We ran r2SCAN+rVV10 on the reaction Ru(dmbd)(CO)3 → Ru(dmbd)(CO)2* + CO* (dissociative adsorption; dmbd = 2,3-dimethylbutadiene) on adsorbate-free Pt(111) (lateral cell area of 1.07 nm²) (remark: its electronic state is in doubt) and found that its Bader atomic charge Q(Pt) of the reacting atom in the transition-state structure is -0.07 e, its Bader atomic charge Q(Ru) of the reacting atom in the transition-state structure is 0.76 e and its Bader atomic charge Q(C) of the reacting atom in the transition-state structure is 1.03 e.